Computed values

Calculations on Ba2BiTaO6 (P4/mmm) (at 8 GPa) with TPSS (remark: doubtful) yield an electronic DOS in a window of about ±0.2 eV centered on the Fermi energy of 0.111 states/eV per atom. With LAK, we obtain for HfNb2TiO8 (Cmm2) a highest spin moment of any atom of 0.695 μB. Calculations on TaRuAgCo (Pmmm) with LDA (VWN) yield a magnetic moment of 0.2 μB/atom. With r2SCAN, we obtain for SnHfSi2Se8 (Pmmm) a computed band-gap energy of 0.0 eV. With PBE, we obtain for Nb3Mn8Al (P3m1) a magnetic moment of 0.1 μB/atom. Calculations on Hg3SeTe2 (C222) with r2SCAN yield a D_calc of 8.633 g cm⁻³, an average nearest-neighbor distance of 2.804 angstrom, a lattice parameter along the a axis of 4.583 angstrom, a lattice parameter b of 7.714 angstrom, a c of 10.18 angstrom and a ⟨d_NN⟩ (Hg site, 4-fold coordination) of 2.827 angstrom. Calculations on InSb3Se3Te3 (R3m) with r²SCAN+rVV10 (remark: doubtful: it includes the strain energy of another functional's geometry) yield a ΔE_f of -0.2 eV per atom. Calculations on Nd2AlGaO6 (R-3) ((0001) plane strained biaxially by -1.5%) with PW91 yield an electronic DOS in a window of about ±0.2 eV centered on the Fermi energy of 1.413 states/eV per atom, a near-E_F spin polarization of 100 % and a highest spin moment of any atom of 2.979 μB. With PET-OMAD-S (machine-learned potential), we obtain for Ti3S2Se4 (P-3m1) (remark: doubtful: it includes the strain energy of another functional's geometry) a ΔE_f of -1.2 eV per atom. Calculations on a sheet of PtSSe (+1.6% biaxial strain in its plane) with rev-vdW-DF2 yield a strain energy of 6.162 meV per atom and an average in-plane stress σ_2D (+ tensile, − compressive) of 1.560 N/m. Calculations on Al6PAs2Sb3 (P3m1) with PBEsol (remark: doubtful) yield an electron effective mass m* of 0.36 m0. Calculations on ScInAl2N4 (P4/mmm) with r2SCAN (remark: doubtful) yield an electron effective mass m* of 0.33 m0.